Calculated properties

| Crystal | Space group | Case | measured | Method | Result |
|---|---|---|---|---|---|
| ordered Mg0.25Hg0.125Zn0.625S | P3m1 | bromine-on-sulfur substitution (site 3 of 8), 1 in 24 | - | r2SCAN | lattice constant a 3.925 Å; lattice constant c 25.84 Å; mean distance from the doped site to its 4 nearest neighbours 2.709 Å; change in volume per atom 2.321 % |
| Mn3Ge | P63/mmc | - | a = 5.36, c = 4.32 Å (hexagonal DO19) | PBEsol | lattice constant a 5.084 Å; lattice constant c 4.107 Å; density 8.577 g/cm³; mean distance to the nearest neighbour 2.478 Å; shortest distance between two atoms 2.457 Å |
| GdCoC2 | Cc | - | - | PBEsol | lattice constant a 5.177 Å; lattice constant b 5.181 Å; lattice constant c 7.246 Å; density 8.355 g/cm³; mean distance to the nearest neighbour 1.816 Å; β of the conventional cell 100.7 ° |
| Mg5Pt6Ni | Immm | - | - | r2SCAN | lattice constant a 4.095 Å; lattice constant b 7.140 Å; lattice constant c 12.29 Å |
| Ni12AlSi3 | P4/mmm | platinum-on-nickel substitution (site 3 of 5), 8.33% Pt | - | r2SCAN | lattice constant a 3.518 Å; lattice constant c 14.11 Å; mean distance from the doped site to its 12 nearest neighbours 2.555 Å; change in volume per atom 3.647 % |
| ordered Ge0.0625Si0.9375 | R3 | - | - | r2SCAN | lattice constant a 9.429 Å; lattice constant c 11.54 Å |
| Au2Cu3Zn3 | Pmmm | - | - | r2SCAN | lattice constant a 3.867 Å; lattice constant b 3.869 Å; lattice constant c 7.393 Å |
| ordered Mg0.25Cd0.25Zn0.5Se | Cm | arsenic-on-selenium substitution (next to 1 Cd, 1 Mg and 2 Zn), 1 in 16 | - | r2SCAN | lattice constant a 13.69 Å; lattice constant b 4.125 Å; lattice constant c 7.184 Å; mean distance from the doped site to its 4 nearest neighbours 2.494 Å; change in volume per atom -0.014 % |
| In2AlPAs2 | P3m1 | Hg substituting for Al (next to 1 As and 3 P), 1 in 8 | - | r2SCAN | lattice constant a 4.167 Å; lattice constant c 20.58 Å; mean distance from the doped site to its 4 nearest neighbours 2.607 Å; change in volume per atom 0.623 % |
| h-yttrium indium oxide | - | copper-on-indium substitution, 1 in 6 | - | HSE06 | lattice constant a 6.263 Å; lattice constant c 12.03 Å; mean distance from the doped site to its 5 nearest neighbours 1.966 Å; change in volume per atom -2.223 % |
| Pb3SnSeTe3 | P4mm | sulfur-on-tellurium substitution (next to 6 Pb), 1 in 12 | - | r2SCAN | lattice constant a 4.514 Å; lattice constant c 12.87 Å; mean distance from the doped site to its 6 nearest neighbours 3.091 Å; change in volume per atom -1.773 % |
| BaSrCa2Sb2O | I4mm | - | - | r2SCAN | lattice constant a 4.842 Å; lattice constant c 17.47 Å |
| ScZrCo2 | Fm-3m | - | - | PBEsol | lattice constant a 6.230 Å; density 6.979 g/cm³; mean distance to the nearest neighbour 2.698 Å; mean distance from Zr to its 8 nearest neighbours 2.698 Å |
| Mg4RhCu3 | P4/mmm | Fe substituting for Rh, 1 in 4 | - | r2SCAN | lattice constant a 4.376 Å; lattice constant c 6.317 Å; mean distance from the doped site to its 8 nearest neighbours 2.726 Å; change in volume per atom 0.574 % |
| Pd5Al6 | C2/m | silicon-on-aluminum substitution (12-fold site), 1 in 30 | - | r2SCAN | lattice constant a 7.434 Å; lattice constant b 12.64 Å; lattice constant c 4.255 Å; mean distance from the doped site to its 12 nearest neighbours 2.795 Å; change in volume per atom -0.176 % |
| Mg2CdZnO4 | P-4m2 | Ag substituting for Zn, 1 in 8 | - | r2SCAN | lattice constant a 3.339 Å; lattice constant c 9.278 Å; mean distance from the doped site to its 4 nearest neighbours 2.181 Å; change in volume per atom 0.930 % |